Computed values

Compound  Space group  Case  Theory  Remark  Mean dopant–neighbour distance over the 12 closest atoms [angstrom]
Ba3ZrRu2O9  P63/mmc  Sc substitutional on Ba (site 1 of 2), site fraction 1/6  DFT-PBE  doubtful: the result may have an error that comes from the set-up or the analysis  2.882
Pb4Sb  P-1  Sn substitutional on Pb (next to 10 Pb and 2 Sb), site fraction 1/28  DFT-PBE  doubtful: the cells may differ in a second way, such as a distortion that only some of them made, so their differences needn't come from the stated change  3.525
Ba2NaOsO6  Fm-3m  Zr substituting for Ba, 1 in 8  DFT-PBE  doubtful: the result may have an error that comes from the set-up or the analysis  2.780